DFT results

bare β-Si3N4(0001), surface Si atom (bonded to 4 N, and to Zn of the adsorbate; 1.8 Å below the adsorbate-free surface's top heavy atom) beside reacted ZnEt2 (split into C2H5Zn (on N and Si) and C2H5 (on Si)), coverage 0.67 per nm² by r²SCAN+rVV10 (remark: the surface is metastable, as it has a lower form; other products may be lower) => smallest bond length d(Si–N) 1.70 Å, longest Si–N bond length 1.76 Å, Si–Zn bond length to the adsorbate 2.53 Å